formula, space group, system, functional, remark, result
orthorhombic Ti2Ba3O7, Fmm2, at 7.5 GPa, PBEsol, -, minimum optical phonon frequency ω_min at the Γ point (imaginary modes negative) 78.14 cm^-1; mean clamped-ion dielectric constant 5.752; mean long-wavelength refractive index 2.398
trigonal GaB2NAs2, P3m1, at 3 GPa, PBEsol, without LO-TO splitting, top zone-centre optical mode 923 cm^-1
tetragonal Co2CsP2, I4/mmm, -0.8% uniaxial strain along [001], HSE06, without LO-TO splitting, top zone-centre optical mode 417 cm^-1
tetragonal Zn2Ta, I4/mmm, -, r2SCAN, -, product of resistivity and electron mean free path in the ab plane 10.46 10⁻¹⁶ Ω m²; ρλ along the c-axis 29.99 10⁻¹⁶ Ω m²